Computed values

With r²SCAN+U+rVV10 shifted to the HSE06 gap, we obtain for K2InTiBr6 (#2) a calculated E_onset − Eg of 0.07 eV, a photon energy hν at the 10 per micron onset of direct absorption of 2.50 eV, an optical absorption coefficient for vertical transitions at a wavelength of 589 nm of 0.00 per μm and a theoretical maximum power conversion efficiency of a 0.5 μm thick solar cell from direct absorption of 13.9 %.

With r²SCAN+rVV10 shifted to the HSE06 gap, we obtain for LiAuCl4 (lithium tetrachloroaurate(III)) (#15) a calculated E_onset − Eg of 0.21 eV, a photon energy hν at the 10 per micron onset of direct absorption of 3.10 eV, an optical absorption coefficient for vertical transitions at a wavelength of 589 nm of 0.00 per μm and a theoretical maximum power conversion efficiency of a 0.5 μm thick solar cell from direct absorption of 6.6 %.

Calculations on Ca3Sb2 (tricalcium diantimonide) (#164) with r²SCAN+rVV10 shifted to the HSE06 gap yield a calculated E_onset − Eg of 0.66 eV, a photon energy hν at the 10 per micron onset of direct absorption of 2.35 eV, an optical absorption coefficient for vertical transitions at a wavelength of 589 nm of 2.4 per μm and a theoretical maximum power conversion efficiency of a 0.5 μm thick solar cell from direct absorption of 13.7 %.

Calculations on Bi2Cu2O2TeS (#99) with r²SCAN shifted to the HSE06 gap yield a calculated E_onset − Eg of 0.56 eV, a photon energy hν at the 10 per micron onset of direct absorption of 2.03 eV, an optical absorption coefficient for vertical transitions at a wavelength of 589 nm of 14 per μm and a theoretical maximum power conversion efficiency of a 0.5 μm thick solar cell from direct absorption of 11.4 %.